Task: estimate the DFT-r2SCAN result for WSi2 (C11b), (114)[1-10] symmetric tilt GB, Ti on W site (solute at the W site with the most free volume, 1 atom per 0.82 nm²) (remark: not checked against measurements).
Answer: segregation energy relative to a substitutional site in bulk WSi2 (negative = favorable segregation) -0.46 eV

Task: estimate the DFT-r2SCAN result for B-for-Si substitution at the CSL interface of tetragonal WSi2(110) and TiN(111) (N-terminated) (substituting at the Si site of greatest compression, areal density one solute per 0.71 nm², 4:9 cell matching, rotation angle 0.2°, TiN in-plane strains of 1.2% and 0.4%) (remark: not checked against measurements; an idealized interface, with no sites tried inside the TiN).
Answer: segregation energy relative to a substitutional site in bulk WSi2 (negative = favorable segregation) 0.25 eV

Q: What does DFT-r2SCAN give for C substituting for Si at the coincidence interface of tetragonal WSi2(110) with Si-terminated 3C-SiC(111) (1 solute per 0.71 nm², 4:9 surface unit cell match, twist angle 0.2°, SiC strain -1.7% and -2.5%) (remark: not checked against measurements; an idealized interface, with no sites tried inside the SiC; a lower, rearranged form isn't counted)?
A: The E_seg at the most stable segregation site, relative to a substitutional site in bulk WSi2 (negative if bound) is -1.70 eV.